DFT results

| compound | method | remark | terrace hopping barrier, upper terrace [eV] | activation energy for adatom hopping along the foot of the step [eV] | step-descent barrier by hopping, from the upper step edge [eV] | ES barrier for descent by hopping, E_saddle(step) − E_saddle(terrace) [eV] | step-descent barrier by exchange, from the upper step edge [eV] | ESB for descent by exchange (descent transition state relative to terrace transition state) [eV] |
|---|---|---|---|---|---|---|---|---|
| isolated Hf adatom at the A step of stepped Co(0001) (square microfacet) | r2SCAN+rVV10 | this method missed its lab check on barriers | 0.139 | 0.107 | 0.971 | 1.333 | 0.225 | 0.587 |
| Hf adatom at a close-packed Nb(110) step | DFT-PBEsol | the same calculation in r2SCAN+rVV10 missed its lab check on barriers | 0.217 | 0.349 | 1.429 | 1.144 | 0.523 | 0.237 |
| isolated Al adatom at an Ta-alloyed B-type step edge on Al(111) (Ta in alternate edge sites) | DFT-PBEsol | the same calculation in r2SCAN+rVV10 missed its lab check on barriers; the added element's arrangement is assumed | 0.005 | 0.489 | 0.214 | -0.128 | 0.112 | -0.230 |
| isolated Al adatom at the A step of stepped Pd(111) (square microfacet) | r2SCAN+rVV10 | this method missed its lab check on barriers; the adatom is metastable, as it's lower once it enters or rearranges the surface; the slab's magnetism may be an artefact | 0.167 | 0.592 | 0.609 | 0.559 | 0.067 | 0.018 |